Relaxed structures from a DFT study of these cases:
- C on O's site with added F near the interface of amorphous SiO2 on amorphous InGaZnO4 (model 2)
- C on O's site near the interface of amorphous SiO2 on amorphous InGaZnO4 (model 2)

They can include metastable forms and reference structures, such as a clean host or a free molecule. Learned potentials proposed many of the starting structures, and made any amorphous part.

A periodic cell (CGa20In20O149Si35Zn20, charge +5, net moment 1 μB), relaxed in HSE06:
245
Lattice="11 0 0 0 11 0 0 0 26.7144" pbc="T T T"
O 3.569 9.023 0.036
Zn 8.74 1.368 0.066
O 4.537 3.178 0.067
O 1.252 6.942 0.175
O 6.736 1.468 0.288
In 10.658 9.187 0.267
Zn 10.783 3.418 0.564
O 7.042 3.97 0.709
O 6.479 9.485 0.72
O 6.605 6.888 0.754
Ga 2.525 10.361 0.775
O 9.326 10.704 0.913
Zn 5.565 0.147 0.996
Zn 2.877 7.616 1.174
O 3.762 0.464 1.474
Zn 2.791 2.174 1.585
Zn 0.134 6.034 1.577
O 9.402 2.516 1.659
O 3.9 6.149 1.734
O 1.292 9.277 1.668
O 9.158 5.595 1.905
O 1.006 4.274 1.957
O 9.646 8.252 2.022
Zn 10.253 0.815 2.244
In 8.017 9.634 2.206
O 1.105 1.357 2.479
In 5.677 6.622 2.603
In 8.125 3.724 2.779
O 3.364 3.183 3.113
In 2.813 5.181 3.142
Ga 8.848 6.969 3.128
O 3.445 8.719 3.095
O 6.281 10.59 3.236
O 1.131 6.766 3.274
O 7.23 7.947 3.371
Ga 1.576 8.592 3.415
O 8.952 0.042 3.623
O 6.732 2.348 3.594
O 6.825 5.196 3.574
In 0.538 3.119 3.654
Ga 4.613 9.96 3.757
Zn 4.878 2.443 3.931
Zn 1.908 0.591 4.125
O 9.71 3.797 4.27
O 3.837 0.526 4.402
Ga 7.281 0.813 4.385
O 4.443 6.185 4.517
O 0.964 9.85 4.604
O 9.46 6.833 4.872
O 1.864 4.55 5.026
O 0.6 1.669 5.155
Zn 10.185 10.858 5.171
Ga 6.047 5.183 5.261
In 0.456 6.188 5.31
Zn 6.972 8.531 5.276
O 4.978 9.031 5.392
O 8.755 1.246 5.611
Ga 3.813 7.548 5.654
O 1.929 7.704 5.702
O 4.979 3.675 5.771
O 6.288 0.802 6.09
O 6.733 6.763 6.138
Ga 3.134 3.756 6.178
O 8.46 9.458 6.155
In 9.474 3.176 6.264
O 7.615 4.373 6.269
Ga 8.55 6.034 6.38
In 4.319 0.283 6.468
O 2.886 1.948 6.616
Ga 1.275 9.35 6.56
O 10.275 5.23 6.76
O 0.116 10.8 6.91
Ga 1.029 1.422 7.061
Zn 6.453 2.877 7.103
Zn 7.869 0.159 7.239
O 2.923 9.913 7.226
O 4.051 6.818 7.338
Ga 9.297 8.73 7.634
O 10.991 2.836 7.679
O 8.168 2.058 7.803
O 0.118 8.417 7.824
O 2.948 4.258 7.946
Zn 5.865 7.265 7.886
O 8.631 7.016 8.041
Zn 0.318 4.601 8.393
Ga 2.968 6.026 8.549
O 4.63 0.766 8.617
Zn 3.251 2.312 8.658
O 8.459 9.931 8.79
O 1.693 1.155 8.893
O 1.197 6.231 8.878
O 5.629 8.918 8.87
O 6.284 3.131 9.108
O 6.338 5.886 9.178
In 3.772 9.889 9.16
Ga 0.894 7.95 9.505
Ga 8.253 2.693 9.587
Ga 8.134 6.029 9.552
O 2.807 8.095 9.748
O 8.993 4.425 9.94
Ga 0.528 2.012 9.985
Zn 9.776 10.718 9.988
O 9.751 1.621 10.063
Ga 5.45 4.529 10.075
O 0.957 3.803 10.313
In 7.06 9.08 10.323
In 5.5 1.471 10.396
O 4.056 3.063 10.408
O 3.645 5.633 10.402
O 0.244 9.445 10.527
O 8.215 7.275 10.942
Ga 2.639 4.057 11.086
O 7.392 2.171 11.232
Ga 3.847 7.358 11.176
O 3.504 10.642 11.164
O 0.193 7.041 11.364
O 6.136 10.733 11.383
O 8.643 9.983 11.516
Zn 10.162 4.318 11.565
O 0.936 1.371 11.684
O 5.571 7.929 11.711
O 6.085 4.852 11.755
In 1.597 10.449 11.886
C 0.141 5.956 12.094
In 9.85 8.496 12.173
In 7.741 0.585 12.582
In 7.046 6.461 12.617
O 3.073 8.302 12.559
In 4.709 9.713 12.681
O 2.425 3.825 12.836
Zn 6.736 3.458 12.86
O 0.777 5.976 13.168
O 0.525 9.164 13.403
O 6.184 1.792 13.538
In 0.958 2.339 13.517
O 10.164 3.425 13.477
O 8.826 7.457 13.636
O 7.981 4.742 13.68
Zn 1.725 7.599 13.693
O 9.201 0.374 13.954
O 1.504 0.378 14.062
O 4.551 5.859 14.117
O 5.449 10.5 14.352
Si 9.112 4.012 14.624
In 2.76 4.929 14.563
O 6.61 7.277 14.644
Si 5.472 1.042 14.812
Si 0.92 10.072 14.779
O 3.964 1.607 15.011
Si 8.129 7.817 15.071
O 1.794 3.158 15.257
Si 5.193 6.748 15.293
O 8.108 9.391 15.269
O 8.337 2.826 15.401
O 2.104 6.73 15.427
Si 9.156 10.619 15.374
O 2.097 9.29 15.538
O 4.342 8.066 15.643
O 10.647 10.09 15.72
O 9.803 4.921 15.79
Si 3.073 2.486 16.014
O 6.316 1.366 16.15
Si 2.821 7.998 16.202
O 3.929 3.876 16.272
O 8.623 7.095 16.388
O 8.753 0.526 16.611
Si 7.821 1.821 16.573
O 5.434 5.921 16.648
Si 9.289 5.79 17.098
O 2.612 1.718 17.297
Si 4.756 4.691 17.444
O 2.788 7.93 17.768
O 7.982 2.42 18.044
O 8.172 5.017 17.953
O 5.868 3.78 18.095
O 10.418 6.29 18.126
O 0.469 0.764 18.415
O 3.672 5.109 18.53
Si 7.392 3.786 18.645
Si 1.756 1.735 18.663
O 1.268 3.205 19.109
Si 2.603 8.032 19.378
O 9.801 9.738 19.375
Si 10.704 0.063 19.661
O 2.793 1.152 19.749
Si 10.812 6.606 19.688
O 1.097 7.573 19.677
O 2.999 9.517 19.805
Si 3.769 5.472 20.122
O 7.408 3.817 20.246
O 3.587 7.062 20.192
O 9.728 1.127 20.404
O 0.1 5.179 20.412
Si 1.188 3.986 20.537
O 9.691 7.426 20.533
Si 2.497 10.814 20.605
O 5.204 5.12 20.687
Si 9.238 8.969 20.723
O 0.897 10.704 20.72
O 2.619 4.651 20.883
O 7.651 8.999 21.092
Si 6.453 4.433 21.406
O 0.88 2.882 21.688
Si 9.275 0.6 21.869
O 9.756 9.999 21.937
O 7.669 0.508 22.037
O 3.193 10.982 22.028
O 7.248 5.577 22.193
O 5.56 9.883 22.348
Si 7.16 9.975 22.313
O 5.895 3.268 22.381
O 9.935 1.587 22.962
Si 4.384 10.716 23.05
Si 0.374 2.317 23.101
O 9.44 4.922 23.452
Si 8.14 5.903 23.48
O 8.821 7.38 23.45
O 5.004 1.08 23.648
Si 5.316 2.655 23.731
O 7.741 9.662 23.82
O 1.276 1.253 23.969
O 3.893 3.33 24.215
O 0.437 3.541 24.162
O 3.771 9.845 24.277
O 0.699 6.088 24.434
Si 10.626 4.875 24.507
Si 8.801 8.625 24.469
O 7.322 5.684 24.831
O 6.371 2.954 24.94
O 2.98 7.33 24.882
O 10.224 9.119 25.018
Si 3.945 8.576 25.217
O 5.488 8.119 25.318
Si 1.881 6.317 25.49
Si 1.038 1.294 25.567
Si 3.319 3.49 25.697
O 2.607 4.912 25.903
O 8.11 8.116 25.902
O 10.612 1.839 26.1
O 10.09 4.842 26.074
O 2.223 2.336 26.231
O 1.29 10.854 26.263
Si 6.167 2.935 26.542
Si 6.595 8.177 26.476
In 8.13 5.579 26.657

A periodic cell (Ga20In20O150Si35Zn20), relaxed in r2SCAN:
245
Lattice="11 0 0 0 11 0 0 0 26.7144" pbc="T T T"
O 1.196 7.188 0.023
Zn 8.809 1.317 0.111
O 6.782 1.478 0.136
O 3.503 9.015 0.083
In 10.91 9.206 0.157
O 7.136 3.982 0.5
Zn 10.734 3.49 0.603
O 6.584 6.948 0.686
O 6.58 9.577 0.655
O 9.462 10.617 0.783
Ga 2.657 10.381 1.042
Zn 5.729 0.276 1.224
Zn 2.823 7.593 1.293
O 3.859 0.669 1.414
O 3.972 6.15 1.639
Zn 0.091 6.285 1.58
Zn 2.723 2.252 1.674
O 9.436 2.419 1.653
O 9.061 5.542 1.844
O 1.125 9.681 1.839
O 0.85 4.454 1.946
O 9.834 8.016 1.965
In 8.213 9.453 2.089
Zn 10.46 0.671 2.23
In 7.994 3.722 2.559
In 5.699 6.662 2.592
O 1.097 1.601 2.759
O 1.484 7.047 2.828
O 3.408 9.133 2.886
O 3.381 3.336 3.061
In 2.775 5.315 3.131
O 6.367 10.541 3.124
O 6.689 2.196 3.209
Ga 8.964 6.817 3.229
O 7.379 7.868 3.341
O 9.101 10.861 3.438
O 6.67 5.097 3.519
Ga 1.598 8.781 3.522
In 0.262 3.388 3.718
Zn 4.915 2.51 3.818
Ga 4.694 10.068 3.801
Ga 7.537 0.787 3.976
O 9.32 3.862 4.16
Zn 1.975 0.835 4.325
O 3.992 0.682 4.395
O 4.39 6.276 4.458
O 0.934 10.142 4.649
O 1.702 4.705 4.983
O 9.57 6.65 4.98
Ga 5.923 5.147 5.23
Zn 7.038 8.468 5.26
O 5.095 9.005 5.266
Zn 9.853 10.726 5.342
O 1.932 7.887 5.426
O 10.954 2.197 5.485
O 4.816 3.619 5.507
O 8.318 1.076 5.592
Ga 3.826 7.663 5.619
Ga 3.023 3.747 5.939
In 0.485 6.26 5.993
In 9.084 3.007 6.087
O 6.716 6.713 6.119
O 8.544 9.332 6.084
O 2.453 1.942 6.164
O 7.334 4.289 6.32
Ga 8.485 5.866 6.437
In 4.152 0.684 6.54
Ga 1.21 9.511 6.499
O 10.107 4.786 6.881
O 6.037 1.076 7.033
Ga 0.766 1.621 7.019
O 2.955 9.97 6.952
O 0.065 10.953 6.993
O 4.097 6.933 7.264
Zn 7.809 0.38 7.428
Zn 6.439 2.924 7.49
O 0.054 8.409 7.598
O 3.259 4.187 7.707
Ga 9.165 8.676 7.709
O 8.397 2.232 8.036
O 1.268 6.205 8.002
O 8.748 6.881 7.962
Zn 5.914 7.085 7.968
Ga 3.039 5.895 8.351
O 0.813 2.633 8.615
O 3.753 1.056 8.716
Zn 10.849 4.556 8.71
O 8.503 10.105 8.724
Zn 2.792 2.789 8.919
In 3.648 9.953 8.929
Ga 0.793 7.636 9.242
O 5.308 8.651 9.242
O 6.536 5.809 9.26
O 6.179 3.065 9.458
O 2.539 8.337 9.585
Ga 8.198 2.751 9.828
O 9.14 4.415 9.79
Ga 8.278 6.134 9.806
O 0.9 0.109 9.93
O 3.932 5.933 9.972
Zn 9.932 10.456 10.096
Ga 5.381 4.651 10.207
O 8.433 7.928 10.201
Ga 0.404 1.82 10.291
O 0.973 4.868 10.297
In 4.957 1.446 10.44
In 7.032 9.392 10.387
O 9.61 1.535 10.568
O 3.772 3.229 10.563
O 0.596 6.268 10.637
O 0.023 8.717 10.618
Ga 4.233 7.627 10.653
O 6.598 0.358 10.88
O 3.815 10.619 11.203
In 1.755 9.824 11.311
O 7.742 2.877 11.715
O 1.284 2.403 11.823
O 8.644 6.051 11.783
O 5.759 8.092 11.818
O 8.753 10.021 11.777
Zn 9.199 4.239 11.96
O 5.743 4.971 11.95
Ga 2.74 3.601 12.078
In 9.514 8.036 12.077
O 3.047 8.138 12.139
In 8.08 0.903 12.396
Zn 1.487 6.824 12.364
O 2.155 5.156 12.846
In 6.827 6.389 12.944
In 4.531 9.461 12.926
Zn 6.143 3.385 13.078
O 1.231 10.638 13.207
O 4.1 3.384 13.365
O 0.297 8.134 13.359
In 0.375 1.827 13.621
O 9.978 3.528 13.62
O 6.456 1.52 13.718
O 8.27 7.593 13.891
O 9.632 0.695 14.015
O 7.583 4.66 14.108
Si 0.925 9.386 14.219
In 3.538 5.163 14.363
O 5.158 6.594 14.386
O 5.61 10.156 14.443
O 1.886 2.486 14.776
Si 8.913 4.023 14.786
Si 5.768 0.689 14.948
O 2.288 8.91 14.942
O 4.27 1.215 15.308
O 8.426 9.671 15.313
Si 8.189 8.089 15.426
O 0.006 9.952 15.425
Si 9.605 10.741 15.355
O 8.365 2.759 15.603
Si 3.13 2.258 15.739
O 2.459 6.345 15.657
O 9.752 4.938 15.854
Si 5.356 7.122 15.928
O 3.903 3.727 16.054
Si 2.673 7.849 16.133
O 6.754 7.836 16.085
O 6.711 0.874 16.285
O 4.245 8.184 16.372
O 9.155 7.337 16.488
O 9.339 0.622 16.673
Si 8.082 1.646 16.71
O 5.234 5.823 16.882
Si 9.371 5.862 17.132
O 2.565 1.853 17.191
Si 4.732 4.37 17.311
O 1.943 8.189 17.543
O 6.03 3.513 17.666
O 8.131 5.102 17.893
O 8.167 2.36 18.166
O 10.478 6.103 18.287
O 0.499 0.73 18.368
Si 7.415 3.761 18.478
Si 1.796 1.716 18.57
O 3.794 4.373 18.605
Si 2.378 7.973 19.087
O 1.262 3.128 19.173
O 3.499 6.838 19.292
O 9.783 9.707 19.371
Si 10.738 0.02 19.601
O 2.839 1.011 19.604
O 3.006 9.327 19.702
Si 10.79 6.493 19.828
Si 3.739 5.366 19.881
O 1.084 7.455 19.903
O 7.175 3.896 20.068
O 9.825 1.097 20.413
Si 2.532 10.67 20.459
Si 1.207 3.934 20.579
O 0.034 5.064 20.585
O 9.639 7.38 20.577
O 0.934 10.571 20.617
O 5.128 5.422 20.676
Si 9.246 8.946 20.738
O 2.582 4.762 20.829
O 7.657 9.038 21.111
Si 6.351 4.575 21.285
O 1.054 2.802 21.735
Si 9.376 0.575 21.882
O 9.812 9.962 21.943
O 3.193 10.817 21.906
O 7.759 0.54 22.044
O 7.302 5.597 22.076
O 5.732 3.43 22.256
Si 7.193 10.027 22.339
O 5.596 9.956 22.39
O 10.067 1.534 22.977
Si 4.343 10.757 23.01
Si 0.493 2.293 23.154
O 4.846 1.222 23.434
O 9.483 4.955 23.369
Si 8.162 5.912 23.399
O 8.816 7.409 23.38
Si 5.209 2.776 23.62
O 7.787 9.702 23.828
O 1.416 1.283 24.043
O 0.475 3.575 24.13
O 3.832 3.472 24.192
O 0.729 6.127 24.343
O 3.772 9.975 24.311
Si 8.845 8.63 24.441
Si 10.655 4.909 24.456
O 7.327 5.677 24.732
O 6.346 2.951 24.766
O 2.982 7.452 24.776
O 10.289 9.097 24.927
O 5.475 8.243 25.29
Si 3.917 8.686 25.255
Si 1.878 6.456 25.421
Si 1.167 1.338 25.657
Si 3.341 3.636 25.722
O 8.12 8.097 25.841
O 2.61 5.066 25.906
O 10.096 4.888 26
O 10.714 1.872 26.116
O 2.27 2.479 26.281
O 1.498 10.914 26.33
Si 6.219 2.946 26.387
Si 6.598 8.257 26.442
In 8.156 5.703 26.593
O 4.63 3.314 26.687

A periodic cell (CFGa20In20O149Si35Zn20, charge +5), relaxed in r2SCAN:
246
Lattice="11 0 0 0 11 0 0 0 26.7144" pbc="T T T"
O 4.825 2.971 0.036
In 8.28 5.616 0.003
O 7.032 1.231 0.141
In 0.092 8.905 0.051
O 1.41 6.888 0.234
O 3.647 9.09 0.181
O 7.35 3.734 0.537
Zn 10.739 3.387 0.64
O 6.611 6.753 0.742
O 9.684 10.401 0.751
O 6.85 9.339 0.887
Zn 5.92 0.004 1.132
Ga 2.623 10.486 1.183
Zn 2.944 7.678 1.317
O 9.976 7.764 1.41
Zn 2.475 2.539 1.743
Zn 0.065 6.203 1.766
O 3.95 6.191 1.831
O 1.538 9.094 1.857
O 4.238 0.009 1.957
O 1.083 4.165 2.036
Zn 10.571 0.567 2.068
O 9.853 2.427 2.126
O 9.124 5.332 2.078
O 1.55 0.862 2.195
In 8.575 9.088 2.171
In 8.031 3.449 2.582
In 5.79 6.589 2.664
O 3.531 3.266 3.109
O 6.709 2.006 3.27
In 2.828 5.23 3.277
O 9.183 10.764 3.331
O 1.098 6.685 3.468
O 7.633 7.592 3.455
O 3.563 8.611 3.576
O 6.52 10.199 3.563
In 0.142 3.324 3.718
O 6.887 5.047 3.692
Ga 1.657 8.497 3.666
Ga 4.655 10.123 3.683
Ga 8.65 5.964 3.832
Zn 4.936 2.337 4.009
Ga 7.617 0.611 4.064
Zn 2.001 0.669 4.124
O 9.333 4.082 4.378
O 3.897 0.614 4.528
O 4.555 6.23 4.51
O 0.946 9.944 4.649
O 0.522 1.68 4.874
O 1.827 4.576 5.124
Zn 6.974 8.66 5.109
Zn 10.132 10.918 5.088
Ga 5.935 5.203 5.38
O 8.661 1.276 5.454
O 9.565 6.458 5.511
Ga 3.923 7.735 5.523
O 2.018 7.847 5.649
O 5.074 9.212 5.611
O 4.883 3.628 5.693
In 0.663 6.265 5.812
O 8.518 9.582 5.877
O 6.75 6.847 6.126
Ga 3.081 3.631 6.179
In 9.018 3.16 6.285
O 6.146 1.096 6.439
O 7.327 4.41 6.485
Ga 1.233 9.506 6.506
In 4.331 0.178 6.568
O 2.687 1.859 6.627
Ga 0.827 1.73 6.869
Ga 8.3 6.067 6.902
O 0.05 0.016 6.965
O 10.958 3.376 6.995
Zn 7.815 0.394 7.112
O 4.133 6.743 7.156
Zn 6.199 2.855 7.286
O 2.825 9.899 7.288
Ga 9.227 8.941 7.404
O 0.003 8.408 7.489
Zn 5.838 7.335 7.89
O 8.227 2.225 8.033
O 3.046 4.099 7.954
O 1.173 6.187 8.044
O 9.306 5.206 8.316
Ga 3.014 5.937 8.33
O 8.277 7.599 8.261
Zn 0.188 4.55 8.507
O 8.666 10.33 8.55
O 4.305 0.688 8.719
Zn 2.962 2.213 8.78
O 1.035 1.62 8.878
O 5.598 8.948 8.906
Zn 10.545 0.005 9.006
O 6.537 5.87 9.101
Ga 0.772 7.873 9.198
In 3.642 9.704 9.194
O 6.021 3.064 9.266
Ga 8.343 6.119 9.604
O 2.721 7.779 9.566
Ga 8.143 2.679 9.772
O 0.878 9.718 9.764
In 7.396 9.11 9.941
Ga 5.491 4.678 9.962
O 3.771 5.484 10.054
O 9.647 1.624 10.417
O 1.045 4.049 10.392
In 5.332 1.228 10.452
Ga 0.394 2.258 10.493
O 10.786 7.07 10.571
O 3.589 2.621 10.717
O 8.554 4.362 10.785
O 7.983 7.185 11.063
O 9.171 9.671 11.091
Ga 2.826 4.242 11.244
Ga 3.491 7.187 11.2
O 7.209 2.015 11.286
O 6.434 10.492 11.293
O 3.675 10.861 11.266
Zn 0.351 5.503 11.543
In 1.524 10.183 11.665
O 1.084 1.249 11.813
O 5.523 4.767 11.836
O 5.194 7.724 11.785
In 8.406 0.394 11.888
C 8.902 4.277 12.095
O 2.416 5.958 12.197
In 9.652 8.053 12.217
O 2.81 8.583 12.335
O 10.101 4.139 12.398
Zn 6.376 3.231 12.593
In 6.633 6.409 12.564
In 4.828 9.635 12.595
In 2.978 1.617 12.662
O 7.979 4.373 12.98
O 5.151 1.868 13.148
O 2.753 3.626 13.094
F 10.862 6.564 13.239
O 0.362 9.212 13.299
Zn 1.586 7.544 13.465
O 8.214 7.309 13.679
O 8.648 10.882 13.805
O 2.203 10.982 13.777
In 3.46 5.229 14.112
O 5.338 10.557 14.346
O 5.341 6.161 14.351
Si 1.071 10.136 14.534
Si 5.312 1.124 14.613
O 2.302 6.676 15.081
Si 9.31 10.431 15.178
O 3.858 1.637 15.277
Si 8.402 7.527 15.289
O 10.875 10.928 15.266
O 6.632 1.767 15.37
O 9.312 8.836 15.45
O 1.224 2.695 15.494
O 9.357 2.381 15.575
O 1.778 9.138 15.592
Si 5.444 7.078 15.735
O 4.306 8.227 15.685
O 6.907 7.696 15.893
Si 10.736 3.043 15.964
O 9.155 6.308 16.028
Si 2.821 2.566 16.077
O 3.554 4.068 16.121
Si 2.744 7.937 16.065
Si 7.985 1.611 16.287
O 8.477 0.099 16.4
O 10.614 4.337 16.833
O 5.052 6.074 16.929
Si 4.521 4.643 17.411
Si 9.504 5.479 17.364
O 2.636 2.042 17.538
O 2.583 7.646 17.617
O 5.77 3.679 17.672
O 7.84 2.212 17.759
O 8.172 4.773 17.904
Si 7.22 3.564 18.412
O 0.446 0.934 18.509
O 10.236 6.326 18.485
O 3.61 4.733 18.705
Si 1.778 1.838 18.884
Si 2.605 7.927 19.221
O 1.262 3.26 19.416
O 2.977 9.465 19.512
O 9.764 9.817 19.451
Si 10.705 0.119 19.735
O 1.166 7.508 19.786
O 2.826 1.103 19.854
O 7.137 3.526 20.011
Si 10.839 6.625 19.971
O 3.696 7.005 19.958
Si 3.819 5.42 20.186
Si 2.535 10.65 20.522
O 9.801 1.19 20.57
O 0.12 5.214 20.723
O 0.934 10.6 20.664
Si 1.242 4.051 20.837
O 5.285 5.17 20.752
O 9.805 7.531 20.802
Si 9.291 9.052 20.845
O 2.674 4.761 21.109
O 7.707 9.066 21.189
Si 6.459 4.232 21.326
O 3.231 10.592 21.944
Si 9.33 0.636 22.033
O 0.998 2.904 21.954
O 9.843 10.058 22.046
O 7.511 5.13 22.137
O 7.721 0.526 22.223
O 5.787 3.102 22.264
O 5.641 9.774 22.513
Si 7.224 9.968 22.468
Si 4.35 10.538 23.08
O 10.009 1.583 23.154
Si 0.474 2.265 23.331
O 8.661 7.247 23.364
O 9.722 4.933 23.5
Si 8.26 5.669 23.47
O 4.843 0.987 23.571
Si 5.308 2.515 23.669
O 7.881 9.619 23.933
O 1.379 1.147 24.118
O 3.978 3.278 24.272
O 3.718 9.745 24.332
O 0.544 3.429 24.446
Si 8.87 8.428 24.444
O 0.998 5.956 24.531
Si 10.825 4.851 24.64
O 6.497 2.685 24.777
O 7.49 5.375 24.837
O 10.357 8.826 24.859
O 3.244 7.217 25.072
O 5.619 8.289 25.418
Si 4.027 8.597 25.397
Si 2.137 6.198 25.647
Si 1.217 1.162 25.734
Si 3.526 3.365 25.807
O 8.19 7.879 25.87
O 2.834 4.786 26.11
O 10.227 4.858 26.186
O 10.761 1.691 26.29
O 2.402 2.228 26.368
Si 6.422 2.708 26.392
O 1.533 10.707 26.369
Zn 8.932 0.837 26.505
Si 6.728 8.109 26.548

A periodic cell (CFGa20In20O149Si35Zn20, charge +5), relaxed in r2SCAN:
246
Lattice="11 0 0 0 11 0 0 0 26.7144" pbc="T T T"
In 10.973 8.933 0.035
O 6.946 1.216 0.089
O 1.285 6.871 0.145
O 3.557 9.065 0.177
O 7.273 3.71 0.547
Zn 10.667 3.368 0.628
O 6.553 6.72 0.684
O 9.587 10.431 0.78
O 6.744 9.321 0.871
Zn 5.779 10.96 0.921
Ga 2.514 10.47 1.162
Zn 2.755 7.632 1.254
O 9.879 7.793 1.395
Zn 2.387 2.499 1.679
Zn 10.959 6.21 1.696
O 3.836 6.207 1.77
O 4.162 0.019 1.877
O 1.467 9.08 1.871
O 1.018 4.07 1.984
O 9.035 5.333 1.953
Zn 10.46 0.551 2.126
O 9.759 2.406 2.123
O 1.464 0.828 2.214
In 8.484 9.12 2.172
In 7.983 3.485 2.608
In 5.643 6.618 2.581
O 3.479 3.236 3.014
In 2.754 5.17 3.207
O 1.164 6.651 3.251
O 7.32 7.698 3.324
O 6.661 2.063 3.354
O 9.054 10.754 3.391
O 6.824 5.112 3.621
Ga 8.519 6.168 3.588
Ga 4.55 10.203 3.561
In 0.119 3.216 3.7
Ga 1.527 8.472 3.677
O 6.378 10.225 3.728
O 3.451 8.711 3.756
Zn 4.847 2.357 3.995
Zn 1.907 0.614 4.158
Ga 7.503 0.642 4.164
O 9.397 4.192 4.344
O 3.812 0.605 4.525
O 4.429 6.223 4.483
O 9.635 7.156 4.587
O 0.839 9.901 4.72
O 0.46 1.605 4.939
O 1.617 4.503 5.022
Zn 6.943 8.681 5.07
Zn 10.08 10.923 5.142
Ga 5.834 5.186 5.292
In 0.202 6.16 5.359
O 8.633 1.274 5.502
Ga 3.715 7.695 5.497
O 4.711 3.651 5.609
O 1.77 7.679 5.631
O 5.047 9.032 5.899
O 8.448 9.556 6.017
Ga 2.924 3.675 6.132
In 9.016 3.231 6.203
O 6.672 6.799 6.171
O 6.121 0.987 6.399
O 7.158 4.296 6.37
Ga 1.149 9.366 6.55
In 4.257 0.156 6.564
O 2.693 1.882 6.667
O 9.743 5.484 6.934
Ga 0.887 1.629 7.055
Zn 7.821 0.368 7.176
Zn 6.146 2.765 7.193
O 10.839 3.096 7.167
Ga 7.918 5.876 7.194
O 3.945 6.799 7.206
O 0.066 10.958 7.16
O 2.756 9.835 7.281
Zn 5.585 7.856 7.468
Ga 9.17 8.791 7.485
O 10.992 8.312 7.663
O 2.737 4.256 7.861
O 8.108 2.3 7.987
Zn 0.088 4.659 8.172
O 8.32 7.427 8.398
Ga 3.019 5.958 8.514
O 4.269 0.647 8.741
O 8.562 10.183 8.651
Zn 3.191 2.51 8.813
O 5.303 3.101 8.937
O 7.299 5.224 8.987
O 1.323 1.91 9.076
O 5.512 8.836 9.063
Zn 10.405 10.836 9.084
O 1.203 5.96 9.15
In 3.585 9.76 9.211
Ga 0.737 7.913 9.377
Ga 8.662 2.88 9.595
Ga 5.769 4.668 9.731
O 2.73 7.895 9.715
O 9.684 4.499 9.774
Ga 8.769 6.192 9.798
O 4.185 5.646 10.026
O 0.796 9.729 9.956
In 7.282 8.996 10.104
O 9.78 1.437 10.269
In 5.335 1.369 10.402
O 10.398 7.153 10.502
Ga 0.485 2.087 10.64
O 7.339 2.282 10.84
O 3.608 2.715 10.926
Zn 0.318 5.442 10.915
O 7.881 7.046 11.166
Ga 3.715 7.31 11.226
O 6.417 10.693 11.229
O 8.964 9.561 11.325
O 3.684 0.007 11.414
In 8.364 0.498 11.706
Ga 3.813 4.364 11.701
O 5.839 4.654 11.748
O 0.17 3.701 11.831
O 5.392 7.96 11.813
In 1.632 10.161 11.801
O 1.084 1.171 12.044
O 2.979 5.957 12.316
In 9.62 7.977 12.413
O 2.949 8.6 12.412
Zn 6.939 3.16 12.529
O 9.061 3.494 12.616
In 6.55 6.47 12.665
In 4.889 9.822 12.685
In 2.988 1.651 12.839
C 10.27 3.675 12.826
F 0.112 6.411 12.849
O 5.547 1.998 13.138
O 3.207 3.636 13.341
Zn 1.713 7.46 13.422
O 0.46 9.071 13.369
O 8.673 0.444 13.684
O 8.29 6.886 13.787
O 2.277 10.886 13.897
O 10.793 3.918 13.978
O 5.297 6.243 14.396
O 5.523 10.697 14.397
In 3.399 5.269 14.47
Si 5.52 1.286 14.618
Si 1.08 10.081 14.609
O 9.051 9.01 14.837
Si 9.236 10.64 14.944
O 10.83 10.926 15.132
O 3.962 1.716 15.166
O 2.19 6.751 15.198
Si 8.365 7.605 15.27
O 6.732 1.941 15.501
O 1.36 2.755 15.538
Si 10.806 3.334 15.551
O 9.467 2.45 15.689
Si 5.414 7.163 15.783
O 6.863 7.832 15.826
O 4.231 8.266 15.771
O 1.69 9.191 15.808
Si 2.896 2.538 16.097
Si 2.674 7.987 16.209
O 8.476 0.129 16.285
Si 8.133 1.702 16.345
O 3.66 4.039 16.252
O 9.238 6.731 16.268
O 10.702 4.582 16.542
O 5.088 6.111 16.954
Si 9.659 5.572 17.331
O 2.76 1.893 17.522
Si 4.631 4.661 17.497
O 2.58 7.628 17.75
O 5.915 3.767 17.76
O 8.336 4.793 17.829
O 7.955 2.211 17.853
Si 7.396 3.613 18.437
O 0.507 0.828 18.499
O 10.431 6.263 18.529
O 3.653 4.743 18.735
Si 1.815 1.77 18.832
O 1.304 3.213 19.346
Si 2.626 7.91 19.361
O 9.801 9.728 19.439
O 3.029 9.44 19.633
Si 10.732 0.046 19.713
O 2.828 1.084 19.878
O 7.308 3.603 20.037
Si 10.895 6.573 20.046
O 1.2 7.507 19.967
O 3.712 6.967 20.072
Si 3.835 5.375 20.235
O 9.791 1.117 20.508
Si 2.527 10.656 20.578
O 5.314 5.119 20.739
O 0.929 10.557 20.699
Si 1.272 3.958 20.797
O 0.17 5.145 20.773
O 9.781 7.451 20.809
Si 9.28 8.98 20.826
O 2.704 4.652 21.123
O 7.683 9.004 21.136
Si 6.518 4.237 21.318
O 0.999 2.784 21.883
Si 9.293 0.586 21.966
O 9.797 10.005 22.027
O 3.178 10.676 22.023
O 7.679 0.483 22.124
O 7.485 5.221 22.121
O 5.858 3.087 22.248
O 5.58 9.757 22.428
Si 7.17 9.934 22.382
O 9.954 1.547 23.087
Si 4.351 10.553 23.088
Si 0.431 2.201 23.263
O 8.719 7.258 23.373
O 9.649 4.877 23.47
Si 8.243 5.704 23.452
O 4.925 0.971 23.589
Si 5.326 2.521 23.643
O 7.78 9.603 23.872
O 1.305 1.085 24.088
O 3.954 3.248 24.213
O 0.512 3.388 24.359
Si 8.816 8.477 24.42
O 3.72 9.781 24.358
O 0.924 5.924 24.451
Si 10.774 4.794 24.584
O 6.484 2.746 24.772
O 7.422 5.429 24.793
O 10.274 8.965 24.845
O 3.147 7.235 25.025
O 5.543 8.259 25.408
Si 3.959 8.589 25.389
Si 2.051 6.187 25.57
Si 1.134 1.146 25.695
Si 3.462 3.349 25.739
O 8.138 7.92 25.843
O 2.768 4.776 26.025
O 10.175 4.806 26.127
O 10.684 1.69 26.25
O 2.337 2.207 26.308
Si 6.352 2.711 26.378
O 1.435 10.697 26.362
Zn 8.868 0.861 26.494
Si 6.672 8.087 26.52
O 4.746 2.956 26.706
In 8.207 5.568 26.658
